{"compound": "tetragonal CdWSbO6", "space_group": "P42nm", "method": "r2SCAN+U", "principal EFG component Vzz at the Cd site [×10²¹ V/m²]": -8.73, "asymmetry parameter η of the Cd EFG tensor": 0.57, "principal EFG component Vzz at the W site [×10²¹ V/m²]": -13.8, "asymmetry parameter η of the W EFG tensor": 0.48, "principal EFG component Vzz at the Sb site [×10²¹ V/m²]": -11.2, "asymmetry parameter η of the Sb EFG tensor": 0.62}
{"compound": "Zr5Bi2", "space_group": "C2/c", "method": "DFT (r2SCAN)", "bulk resistivity times mean free path along the axis where the product is largest [×10⁻¹⁶ Ω m²]": 40.0}
{"compound": "orthorhombic Ho2CuGe6", "space_group": "Amm2", "method": "DFT (r2SCAN)", "width of the photon-energy range with hyperbolic dispersion [eV]": 0.00, "mean imaginary dielectric constant ε₂ due to interband transitions at wavelengths of 800 to 2500 nm": 52}
{"compound": "trigonal TlCaAsI6", "space_group": "P312", "method": "r2SCAN+rVV10", "calculated minimum vertical gap between the valence and conduction bands [eV]": 2.29, "calculated band gap in the presence of spin-orbit coupling [eV]": 1.68}
{"compound": "monoclinic C3H5ClCu2N4S", "space_group": "C2/c", "method": "r2SCAN+rVV10", "shear modulus [GPa]": 13.0, "Young's modulus of elasticity [GPa]": 34.2, "ν": 0.31, "density [g/cc]": 2.56, "incompressibility K [GPa]": 27.8, "universal elastic anisotropy index": 1.9}
{"compound": "orthorhombic NaH2SI", "space_group": "Pmma", "method": "r2SCAN+rVV10", "calculated minimum vertical gap between the valence and conduction bands [eV]": 4.45, "calculated band gap in the presence of spin-orbit coupling [eV]": 4.17}
{"compound": "Ca2CdP2", "space_group": "Cmc21", "method": "DFT (r2SCAN)", "C11 [GPa]": 129, "C12 [GPa]": 35.1, "C13 [GPa]": 30.3, "C22 [GPa]": 96.9, "C23 [GPa]": 36.1, "C33 [GPa]": 65.9}
{"compound": "monoclinic Tl2CeBr2Cl4", "space_group": "C2/m", "method": "r2SCAN+rVV10", "principal EFG component Vzz at the Tl site [×10²¹ V/m²]": -3.44, "asymmetry parameter η of the Tl EFG tensor": 0.88, "principal EFG component Vzz at the Ce site [×10²¹ V/m²]": -5.62, "asymmetry parameter η of the Ce EFG tensor": 0.77, "principal EFG component Vzz at the Br site [×10²¹ V/m²]": 3.84, "asymmetry parameter η of the Br EFG tensor": 0.11}